DFT results

nickel perrhenate (space group P-3m1) | HSE06 hybrid DFT | calculated band gap 4.93 eV
Mg3PbSe4 (space group I-42m) | HISS | calculated band gap 2.34 eV
ordered W0.25Mo0.75S2 (space group P-6m2) | HSE06+D3(BJ) | calculated band gap 1.22 eV
Ca2PdPtH8 (space group C2/m) | r2SCAN0 | calculated band gap 2.72 eV